DFT results

Q: What does PBE0 give for Mg on Al's site next to a vacancy of Al in α-Al2O3 (space group R-3c) (remark: Mg_Al–v_Al can rearrange into a lower defect; v_Al can rearrange into a lower defect)?
A: The pair binding energy (energy released on pairing) for Mg(Al)⁻¹ + V(Al)⁰ → (Mg(Al)-V(Al))⁻¹ is 0.23 eV, the pair binding energy (energy released on pairing) for Mg(Al)⁻¹ + V(Al)⁻¹ → (Mg(Al)-V(Al))⁻² is -0.08 eV and the pair binding energy (energy released on pairing) for Mg(Al)⁻¹ + V(Al)⁻² → (Mg(Al)-V(Al))⁻³ is -0.29 eV.

Q: What does r²SCAN give for a Rh₃Y₇(101̄0) slab (space group P6₃mc) (outermost layer Y, subsurface 2 Y)?
A: The outward relaxation of surface Y atoms relative to the slab center is -0.03 angstrom.

Task: estimate the HSE result for a brannerite-type V₂MgO₆(010) slab (outermost layer V2MgO6, subsurface V2MgO6, from the bulk band edges).
Answer: ionization potential 8.25 eV

Task: estimate the r2SCAN with HSE06 band edges result for interstitial N in ordered In₀.₅Al₀.₅N (space group Pna2₁) (in equilibrium with the host's decomposition products).
Answer: defect formation energy at the valence band maximum (q = +3) 1.47 eV, defect formation energy at the valence band maximum (q = +1) 2.22 eV, defect formation energy at the valence band maximum (q = 0) 4.35 eV and defect formation energy at the valence band maximum (q = -1) 7.18 eV

Task: estimate the r²SCAN result for an isolated Si solute atom in MnHfSb₂ (space group P3̄m1) (remark: it replaces Sb; with a chemical potential of -0.52 eV for the replaced atom).
Answer: solution energy relative to the elemental solute 0.16 eV

Task: estimate the HSE result for an ordered SnTe₀.₅Se₁.₅(201̄) slab (space group Pm) (outermost layer Se, subsurface Sn and Se, from the bulk band edges).
Answer: ionization potential 5.88 eV

Q: What does r2SCAN+rVV10 give for SnAs (space group C2/m)?
A: The cell volume per atom is 27.9 A^3/atom.

Task: estimate the HSE result for the Al-Cl pair (Al(Zn)–Cl(Te)) in cubic ZnTe (remark: Al_Zn–Cl_Te can rearrange into a lower defect; shallow levels aren't counted).
Answer: most positive stable charge state 2 e